We ran r2SCAN molecular dynamics on one impact of a neutral 14 eV Ar atom on (0001) plane of graphite (θ_i = 45° from the normal, impact parameters b_1 = 1.90 Å and b_2 = 0.92 Å (both top-layer C), T_s = 0 K) (remark: not checked against measurements; one trajectory, not a mean) and found that its kinetic energy of the reflected argon atom is 6.08 eV, its E_out/E_in for reflected Ar is 43.4 %, its outgoing angle of the reflected argon atom with respect to the surface normal is 58 ° and its total scattering angle of reflected Ar with respect to the incident beam direction is 77 °.